Simulation summary

LDA run on ScHfN (R3m, #160), O at infinite dilution finished: heat of solution of oxygen on the nitrogen sublattice = -7.22 eV, solution energy of O on the N site at saturation = -0.04 eV, relaxation volume of O on the N site = -2.1 Å^3
r²SCAN run on Sc6Hf2N7 (Fm-3m, #225), O at infinite dilution finished: heat of solution of oxygen on the nitrogen sublattice = -6.30 eV, solution energy of O on the N site at saturation = 0.71 eV, relaxation volume of O on the N site = -1.1 Å^3
r²SCAN run on Sc2Ti2N3 (R-3m, #166), O at infinite dilution finished: heat of solution of oxygen on the nitrogen sublattice = -6.86 eV, solution energy of O on the N site at saturation = 0.15 eV, relaxation volume of O on the N site = -1.8 Å^3
r²SCAN run on Zr37N38 (R-3), dilute O solute finished: heat of solution of oxygen on the nitrogen sublattice = -2.96 eV, solution energy of O on the N site at saturation = 1.26 eV, relaxation volume of O on the N site = -0.2 Å^3